At the DFT-r2SCAN level, ZnSr4 in I4/mmm shows an elastic stiffness coefficient c33 of 29.23 GPa, an elastic stiffness coefficient c44 of 10.21 GPa, a Poisson's ratio (Hill) of 0.236, a polycrystalline longitudinal sound velocity of 3.090 km s⁻¹, a transverse elastic wave velocity in the polycrystal of 1.816 km s⁻¹ and an elastic Debye temperature θD of 168.9 K.
At the HSE12 level, RbKC2 in Pnma shows a theoretical widest band gap in the vicinity of the Fermi level of 5.461 eV and a theoretical energy gap between occupied and unoccupied states of 5.461 eV.